DFT results

## Si(100)-(2×1):Cl with one Cl per dimer atom, reaction Cl* + HfCp(NMe2)3 → NMe2* + Hf(C5H5)Cl(NMe2)2 (HfCp(NMe2)3 = (cyclopentadienyl)tris(dimethylamido)hafnium), surface cell area 1.18 nm², p = 10 Pa
transition-state theory on HSE06-D3(BJ)//r2SCAN+rVV10 results
remark: r2SCAN+rVV10 missed its lab check on sticking probabilities; a lower path may exist; an electron probably moves on adsorption
Arrhenius activation energy for reaction from the adsorbed state (250 °C): 1.36 eV
lg(k/s⁻¹) for the reaction starting from the adsorbed state, 250 °C: -2.2

## pristine Pt(111), reaction MoO2(acac)2 → C10H13MoO6* + H* (by C-H scission; MoO2(acac)2 = bis(acetylacetonato)dioxomolybdenum), surface cell area 1.67 nm², p = 10 Pa
transition-state theory on rev-vdW-DF2//r2SCAN+rVV10 results
remark: this method missed its lab check on sticking probabilities; its electronic state is in doubt
Arrhenius activation energy for reaction from the adsorbed state (250 °C): 0.66 eV
lg(k/s⁻¹) for the reaction starting from the adsorbed state, 250 °C: 9.0
common logarithm of the rate coefficient for the reverse process (per second) at 250 °C: 3.3
log10 of the fraction of impinging molecules that react at 250 °C: 0.0

## amorphous RuO2 film on Ru(0001) bearing 3.8 OH/nm² (model of the native oxide on Ru), reaction [C4H11O3P]* + Ru(tmm)(CO)3 → [C4H11O3P]Ru(tmm)(CO)2* + CO (Ru(tmm)(CO)3 = tricarbonyl(trimethylenemethane)ruthenium) at a full inhibitor layer of butylphosphonic acid (bound by BuPO3H2 + OH* → PC4H10O3* + H2O; 3.8 per nm²), less one molecule per cell,, surface cell area 1.57 nm², p = 10 Pa
transition-state theory on r2SCAN+rVV10 results
remark: not checked against measurements; an unconfirmed saddle; one patch of a glass that a learned potential made; the reference layer relaxed to a lower form; with estimated vibrations
Arrhenius activation energy for reaction from the adsorbed state (250 °C): 1.71 eV
log10(ν / s⁻¹) of the reaction out of the adsorbed state at 250 °C: 12.4
lg(k/s⁻¹) for the reaction starting from the adsorbed state, 250 °C: -4.1
common logarithm of the rate coefficient for the reverse process (per second) at 250 °C: 9.5

## amorphous Si3N4 with 4.3 NH2 and 4.3 NH per 100 Å² of surface, reaction CCTBA → Co2(CO)5(C6H10)* + CO (CCTBA = dicobalt hexacarbonyl tert-butylacetylene), surface cell area 1.16 nm², p = 10 Pa
transition-state theory on HSE06-D3(BJ)//r2SCAN+rVV10 results
remark: r2SCAN+rVV10 missed its lab check on sticking probabilities; a lower, reacted state exists; its edge-sharing tetrahedra may be unusually reactive; its electronic state is in doubt; one patch of a glass that a learned potential made; the adsorbed and transition states count from slightly different forms of the surface; the reference surface relaxed to a lower form; the slab has a lower form
Arrhenius activation energy for reaction from the adsorbed state (250 °C): 1.32 eV
lg(k/s⁻¹) for the reaction starting from the adsorbed state, 250 °C: 1.9

## amorphous SiO2 surface with an OH density of 4.1 nm⁻², reaction O-H* + Co(iPr-amd)2 → O-Co(iPr-amd)* + HiPr-amd (Co(iPr-amd)2 = bis(N,N'-diisopropylacetamidinato)cobalt), surface cell area 1.45 nm², p = 10 Pa
transition-state theory on HSE06-D3(BJ)//r2SCAN+rVV10 results
remark: r2SCAN+rVV10 missed its lab check on sticking probabilities; from a constrained structure, not a true saddle; one patch of a glass that a learned potential made; the slab has a lower form; with estimated vibrations
Arrhenius activation energy for reaction from the adsorbed state (250 °C): 0.53 eV
lg(k/s⁻¹) for the reaction starting from the adsorbed state, 250 °C: 4.2
log10 of the fraction of impinging molecules that react at 250 °C: -3.6

## AlN(0001), with NH2 on three in four of the top Al atoms and NH3 on the rest, carrying the product of Mo(cht)(CO)3 → Mo(cht)(CO)2* + CO, reaction Mo(cht)(CO)2* + H2 → Mo(cht)(CO)2(H2) (which leaves the surface), surface cell area 1.00 nm², p = 10 Pa
transition-state theory on r2SCAN+rVV10 results
remark: not checked against measurements; a higher saddle may lie on the way; an unconfirmed saddle; the polar slab has an unscreened field
Arrhenius activation energy for reaction from the adsorbed state (250 °C): 0.66 eV
log10(ν / s⁻¹) of the reaction out of the adsorbed state at 250 °C: 11.5
lg(k/s⁻¹) for the reaction starting from the adsorbed state, 250 °C: 5.1
log10 of the fraction of impinging molecules that react at 250 °C: -7.3

## Cu2O(100) with 5.6 bridging OH per nm² (a model of copper's native oxide), carrying the product of Ru(cymene)(chd) → C16H21Ru* + H* (by C-H scission, and then H2O leaves to the gas, taking the surface's OH with it), reaction Ru(cymene)(C6H7)* + H2 → Ru(C6H7)(H2)* + cymene (with the co-reactant's H-H bond parted), surface cell area 1.43 nm², p = 10 Pa
transition-state theory on rev-vdW-DF2//r2SCAN+rVV10 results
remark: not checked against measurements; a lower path may exist; crowded by its periodic images; from a constrained structure, not a true saddle; the precursor's own reaction is doubtful; with estimated vibrations
Arrhenius activation energy for reaction from the adsorbed state (250 °C): 1.61 eV
lg(k/s⁻¹) for the reaction starting from the adsorbed state, 250 °C: -3.1

## clean TiN(100), reaction [C4H9S]* + AlHMe2 → Me* + [C4H9S]AlHMe (AlHMe2 = hydridodimethylaluminium) at a full inhibitor layer of butanethiol (bound by BuSH → C4H9S* + ½ H2; 5.6 per nm²), surface cell area 1.78 nm², p = 10 Pa
transition-state theory on rev-vdW-DF2//r2SCAN+rVV10 results
remark: not checked against measurements; from a constrained structure, not a true saddle; its electronic state is in doubt; other bonds change too; the reference layer relaxed to a lower form; the top may be a constrained point on the way into the layer; with estimated vibrations
Arrhenius activation energy for reaction from the adsorbed state (250 °C): 1.33 eV
lg(k/s⁻¹) for the reaction starting from the adsorbed state, 250 °C: -0.7

## amorphous HfO2 surface with an OH density of 6.7 nm⁻², reaction O-H* + Hf(NMe2)4 → O-Hf(NMe2)3* + HNMe2 (Hf(NMe2)4 = tetrakis(dimethylamido)hafnium) at a full inhibitor layer of 1-hexyne (bound by BuCCH + OH* → C6H9* + H2O; 5.0 per nm²), less one molecule per cell,, surface cell area 1.19 nm², p = 10 Pa
transition-state theory on optB88-vdW//r2SCAN+rVV10 results
remark: not checked against measurements; a surface atom is drawn up, over an unknown barrier; an unconfirmed saddle; one patch of a glass that a learned potential made; with estimated vibrations
Arrhenius activation energy for reaction from the adsorbed state (250 °C): 1.62 eV
lg(k/s⁻¹) for the reaction starting from the adsorbed state, 250 °C: -5.7
common logarithm of the rate coefficient for the reverse process (per second) at 250 °C: 7.2
log10 of the fraction of impinging molecules that react at 250 °C: -15.0

## bare Ru(0001), reaction Ru(EtCp)2 → C14H17Ru* + H* (by C-H scission; Ru(EtCp)2 = bis(ethylcyclopentadienyl)ruthenium) at a full inhibitor layer of butylsilane (bound by SiH3(nBu) → SiC4H10* + H2; 6.3 per nm²), 1.57 nm² cell, gas at 10 Pa
transition-state theory on rev-vdW-DF2//r2SCAN+rVV10 results
remark: not checked against measurements; a surface atom is drawn up, over an unknown barrier; from a constrained structure, not a true saddle; the reference layer relaxed to a lower form; with estimated vibrations
Arrhenius activation energy for reaction from the adsorbed state (250 °C): 6.45 eV
lg(k/s⁻¹) for the reaction starting from the adsorbed state, 250 °C: -49.3
log10 of the fraction of impinging molecules that react at 250 °C: -62.6

## pristine Rh(111), reaction Ru(EtCp)2 → Ru(EtCp)* + EtCp* (Ru(EtCp)2 = bis(ethylcyclopentadienyl)ruthenium) at a full inhibitor layer of butanethiol (bound by BuSH → C4H9S* + ½ H2; 7.0 per nm²), surface cell area 0.99 nm², p = 10 Pa
transition-state theory on rev-vdW-DF2//r2SCAN+rVV10 results
remark: not checked against measurements; a surface atom is drawn up, over an unknown barrier; from a constrained structure, not a true saddle; its electronic state is in doubt; r2SCAN+rVV10's magnetism here may be an artefact; the top may be a constrained point on the way into the layer; with estimated vibrations
Arrhenius activation energy for reaction from the adsorbed state (250 °C): 5.03 eV
lg(k/s⁻¹) for the reaction starting from the adsorbed state, 250 °C: -35.4
log10 of the fraction of impinging molecules that react at 250 °C: -49.6

## bare Mo(110), reaction Ta(NtBu)(NMe2)3 → C10H26N4Ta* + H* (by C-H scission; Ta(NtBu)(NMe2)3 = (tert-butylimido)tris(dimethylamido)tantalum) at a full inhibitor layer of butanethiol (bound by BuSH → C4H9S* + ½ H2; 5.9 per nm²), less one molecule per cell,, 1.54 nm² cell, gas at 10 Pa
transition-state theory on optB88-vdW//r2SCAN+rVV10 results
remark: not checked against measurements; from a constrained structure, not a true saddle; its electronic state is in doubt; with estimated vibrations
Arrhenius activation energy for reaction from the adsorbed state (250 °C): 3.67 eV
lg(k/s⁻¹) for the reaction starting from the adsorbed state, 250 °C: -25.7

## pristine W(110), reaction MoOCl4 → MoOCl3* + Cl* at a full inhibitor layer of aniline (bound by aniline → C6H6N* + ½ H2; 2.7 per nm²), less one molecule per cell,, surface cell area 1.48 nm², p = 10 Pa
transition-state theory on optB88-vdW//r2SCAN+rVV10 results
remark: not checked against measurements; from a constrained structure, not a true saddle; with estimated vibrations
Arrhenius activation energy for reaction from the adsorbed state (400 °C): 0.55 eV
lg(k/s⁻¹) for the reaction starting from the adsorbed state, 400 °C: 9.1
common logarithm of the rate coefficient for the reverse process (per second) at 400 °C: 10.0
log10(r_fwd / s⁻¹) per site at 400 °C, reverse reaction neglected: 4.1

## hydroxylated monoclinic ZrO2(-111), with 4.5 bridging OH per nm², carrying the product of O-H* + Ru(dmpd)2 → O-Ru(dmpd)* + Hdmpd, reaction Ru(dmpd)* + H2 → RuH(dmpd)* + H* (with that H on an atom that held the fragment), surface cell area 1.33 nm², p = 10 Pa
transition-state theory on optB88-vdW//r2SCAN+rVV10 results
remark: not checked against measurements; includes a rearrangement of the surface; the precursor's own reaction is doubtful
Arrhenius activation energy for reaction from the adsorbed state (250 °C): 0.74 eV
lg(k/s⁻¹) for the reaction starting from the adsorbed state, 250 °C: 6.6
log10(r_fwd / s⁻¹) per site at 250 °C, reverse reaction neglected: -2.3

## pristine Co(0001), reaction C5H7O2* + H2 → Hacac + H* at a full inhibitor layer of acetylacetone (enol) (bound by Hacac → C5H7O2* + ½ H2; 2.7 per nm²), surface cell area 1.47 nm², p = 10 Pa
transition-state theory on r2SCAN+rVV10 results
remark: this method missed its lab check on layers' densities and losses
Arrhenius activation energy for reaction from the adsorbed state (250 °C): 1.16 eV
log10(ν / s⁻¹) of the reaction out of the adsorbed state at 250 °C: 10.9
lg(k/s⁻¹) for the reaction starting from the adsorbed state, 250 °C: -0.3
log10 of the fraction of impinging molecules that react at 250 °C: -13.5

## Ge(100)-(2×1):H with one H per dimer atom, reaction Ge-H* + aniline → Ge-NHPh* + H2, surface cell area 1.28 nm², p = 10 Pa
transition-state theory on optB88-vdW//r2SCAN+rVV10 results
remark: r2SCAN+rVV10 missed its lab check on sticking probabilities; a lower path may exist; with estimated vibrations
Arrhenius activation energy for reaction from the adsorbed state (250 °C): 1.85 eV
lg(k/s⁻¹) for the reaction starting from the adsorbed state, 250 °C: -6.4
common logarithm of the rate coefficient for the reverse process (per second) at 250 °C: -2.8
log10 of the fraction of impinging molecules that react at 250 °C: -18.9

## pristine Cu(111), reaction [C5H7O2]* + HfCp(OMe)3 → OMe* + [C5H7O2]Hf(C5H5)(OMe)2* (HfCp(OMe)3 = (cyclopentadienyl)trimethoxohafnium) at a full inhibitor layer of acetylacetone (enol) (bound by Hacac → C5H7O2* + ½ H2; 2.7 per nm²), surface cell area 1.48 nm², p = 10 Pa
transition-state theory on r2SCAN+rVV10 results
remark: not checked against measurements; a higher saddle may lie on the way; an unconfirmed saddle; with estimated vibrations
Arrhenius activation energy for reaction from the adsorbed state (250 °C): 0.88 eV
log10(ν / s⁻¹) of the reaction out of the adsorbed state at 250 °C: 10.5
lg(k/s⁻¹) for the reaction starting from the adsorbed state, 250 °C: 2.1
log10(r_fwd / s⁻¹) per site at 250 °C, reverse reaction neglected: -7.1

## hydroxylated (0001) surface of hexagonal La2O3 with 10.0 OH groups per nm², reaction O-H* + HfCl4 → O-HfCl3* + HCl at a full inhibitor layer of butanethiol (bound by BuSH + OH* → C4H9S* + H2O; 5.8 per nm²), surface cell area 1.20 nm², p = 10 Pa
transition-state theory on r2SCAN+rVV10 results
remark: not checked against measurements; a higher saddle may lie on the way; from a constrained structure, not a true saddle; other bonds change too; the slab has a lower form; the surface has many forms, and lower ones may exist; with estimated vibrations
Arrhenius activation energy for reaction from the adsorbed state (250 °C): 1.95 eV
log10(ν / s⁻¹) of the reaction out of the adsorbed state at 250 °C: 12.2
lg(k/s⁻¹) for the reaction starting from the adsorbed state, 250 °C: -6.5
log10 of the fraction of impinging molecules that react at 250 °C: -20.8

## bare cubic TaN(100), distorted, reaction MoCl5 → MoCl4* + Cl* at a full inhibitor layer of butylphosphonic acid (bound by BuPO3H2 → PC4H10O3* + ½ H2; 5.2 per nm²), less one molecule per cell,, surface cell area 1.54 nm², p = 10 Pa
transition-state theory on optB88-vdW//r2SCAN+rVV10 results
remark: not checked against measurements; each molecule is taken to wait as the bound ion; from a constrained structure, not a true saddle; the adsorbed precursor is ionized, so this holds only at about one per cell; the ideal slab's distortion is peculiar to this cell; the reference layer relaxed to a lower form; the top may be a constrained point on the way into the layer; with estimated vibrations
Arrhenius activation energy for reaction from the adsorbed state (400 °C): 1.28 eV
lg(k/s⁻¹) for the reaction starting from the adsorbed state, 400 °C: 0.9

## pristine Ir(111), reaction MoO2Cl2 → MoO2Cl* + Cl* at a full inhibitor layer of aniline (bound by aniline → aniline*; 1.3 per nm²), less one molecule per cell,, surface cell area 1.59 nm², p = 10 Pa
transition-state theory on r2SCAN+rVV10 results
remark: not checked against measurements; an unconfirmed saddle; with estimated vibrations
Arrhenius activation energy for reaction from the adsorbed state (400 °C): 0.61 eV
log10(ν / s⁻¹) of the reaction out of the adsorbed state at 400 °C: 13.2
lg(k/s⁻¹) for the reaction starting from the adsorbed state, 400 °C: 8.7
common logarithm of the rate coefficient for the reverse process (per second) at 400 °C: 6.5
log10(r_fwd / s⁻¹) per site at 400 °C, reverse reaction neglected: 4.2

## bare NiAl(110), reaction Ru(EtCp)2 → C14H17Ru* + H* (by C-H scission; Ru(EtCp)2 = bis(ethylcyclopentadienyl)ruthenium), 0.92 nm² cell, gas at 10 Pa
transition-state theory on r2SCAN+rVV10 results
remark: this method missed its lab check on sticking probabilities; crowded by its periodic images
Arrhenius activation energy for reaction from the adsorbed state (250 °C): 0.63 eV
log10(ν / s⁻¹) of the reaction out of the adsorbed state at 250 °C: 12.7
lg(k/s⁻¹) for the reaction starting from the adsorbed state, 250 °C: 6.6
common logarithm of the rate coefficient for the reverse process (per second) at 250 °C: 10.5
log10 of the fraction of impinging molecules that react at 250 °C: -2.1

## bare NiSi(010), in the setting Pnma, whose b is the shortest axis, reaction Hf(NMe2)4 → C8H23HfN4* + H* (by C-H scission; Hf(NMe2)4 = tetrakis(dimethylamido)hafnium) at a full inhibitor layer of butanethiol (bound by BuSH → C4H9S* + H*; 4.4 per nm²), 1.13 nm² cell, gas at 10 Pa
transition-state theory on optB88-vdW//r2SCAN+rVV10 results
remark: not checked against measurements; crowded by its periodic images; the slab has a lower form; with estimated vibrations
Arrhenius activation energy for reaction from the adsorbed state (250 °C): 2.56 eV
lg(k/s⁻¹) for the reaction starting from the adsorbed state, 250 °C: -17.7

## (0001) face of 4H-SiC with a single hydrogen atom on every outermost silicon, reaction Si-H* + MoF6 → Si-F* + MoHF5, surface cell area 0.98 nm², p = 10 Pa
transition-state theory on rev-vdW-DF2//r2SCAN+rVV10 results
remark: this method missed its lab check on sticking probabilities; an electron probably moves on adsorption; on the hexagonally stacked one of this polytype's two terraces
Arrhenius activation energy for reaction from the adsorbed state (250 °C): 1.35 eV
lg(k/s⁻¹) for the reaction starting from the adsorbed state, 250 °C: -1.8

## amorphous MoO3 with 4.1 OH/nm² (model of the native oxide on Mo), reaction C4H9S* + H2 → BuSH + H* at a full inhibitor layer of butanethiol (bound by BuSH + OH* → C4H9S* + H2O; 4.1 per nm²), surface cell area 1.46 nm², p = 10 Pa
transition-state theory on r2SCAN+rVV10 results
remark: this method missed its lab check on layers' densities and losses; a lower path may exist; one patch of a glass that a learned potential made
Arrhenius activation energy for reaction from the adsorbed state (250 °C): 1.35 eV
log10(ν / s⁻¹) of the reaction out of the adsorbed state at 250 °C: 10.5
lg(k/s⁻¹) for the reaction starting from the adsorbed state, 250 °C: -2.6
common logarithm of the rate coefficient for the reverse process (per second) at 250 °C: 10.3
log10 of the fraction of impinging molecules that react at 250 °C: -15.6

## bare CoSi2(111) with the surface stacking sequence Si/Co/Si, reaction Hf(NMe2)4 → C8H23HfN4* + H* (by C-H scission; Hf(NMe2)4 = tetrakis(dimethylamido)hafnium) at a full inhibitor layer of (dimethylamino)trimethylsilane (bound by SiMe3(NMe2) → SiC5H14N* + H*; 2.7 per nm²), less one molecule per cell,, surface cell area 1.10 nm², p = 10 Pa
transition-state theory on optB88-vdW//r2SCAN+rVV10 results
remark: not checked against measurements; with estimated vibrations
Arrhenius activation energy for reaction from the adsorbed state (250 °C): 1.69 eV
lg(k/s⁻¹) for the reaction starting from the adsorbed state, 250 °C: -9.8
common logarithm of the rate coefficient for the reverse process (per second) at 250 °C: 5.7
log10 of the fraction of impinging molecules that react at 250 °C: -15.3

## clean TiC(100), reaction Ru(dmbd)(CO)3 → Ru(dmbd)(CO)2* + CO* (Ru(dmbd)(CO)3 = tricarbonyl(2,3-dimethylbutadiene)ruthenium), surface cell area 1.21 nm², p = 10 Pa
transition-state theory on optB88-vdW//r2SCAN+rVV10 results
remark: r2SCAN+rVV10 missed its lab check on sticking probabilities
Arrhenius activation energy for reaction from the adsorbed state (250 °C): 0.92 eV
lg(k/s⁻¹) for the reaction starting from the adsorbed state, 250 °C: 5.4
common logarithm of the rate coefficient for the reverse process (per second) at 250 °C: 1.6
log10(r_fwd / s⁻¹) per site at 250 °C, reverse reaction neglected: 4.0

## OH-covered wurtzite CoO(0001) (5.7 bridging OH/nm²) as a model for the native oxide on Co, reaction O-H* + HfCl4 → O-HfCl3* + HCl at a full inhibitor layer of (dimethylamino)trimethylsilane (bound by SiMe3(NMe2) + H* → SiC3H9* + C2H7N; 2.8 per nm²), less one molecule per cell,, surface cell area 1.40 nm², p = 10 Pa
transition-state theory on r2SCAN+rVV10 results
remark: not checked against measurements; from a constrained structure, not a true saddle; the products lie above the transition state; with estimated vibrations
Arrhenius activation energy for reaction from the adsorbed state (250 °C): 0.96 eV
log10(ν / s⁻¹) of the reaction out of the adsorbed state at 250 °C: 13.1
lg(k/s⁻¹) for the reaction starting from the adsorbed state, 250 °C: 3.9
log10 of the fraction of impinging molecules that react at 250 °C: 0.0

## Si0.5Ge0.5(100)-(2×1), with one H on each dimer atom, reaction Si-H* + PH2(tBu) → Si-PH(tBu)* + H2 (PH2(tBu) = (tert-butyl)phosphine), 1.22 nm² cell, gas at 10 Pa
transition-state theory on ωB97M-V//r2SCAN+rVV10 results
remark: r2SCAN+rVV10 missed its lab check on sticking probabilities; one random arrangement of the alloy; with estimated vibrations
Arrhenius activation energy for reaction from the adsorbed state (250 °C): 2.19 eV
lg(k/s⁻¹) for the reaction starting from the adsorbed state, 250 °C: -9.1
common logarithm of the rate coefficient for the reverse process (per second) at 250 °C: -5.3
log10 of the fraction of impinging molecules that react at 250 °C: -21.9